Computed values

Compound, Symmetry, System, Theory, Density of states N(E) averaged over approximately EF ± 0.4 eV [states/eV per atom]
V3Pd4, P6/mmm, "neutral V-on-Pd antisite (14-fold site), 28-atom cell", HSE12, 0.580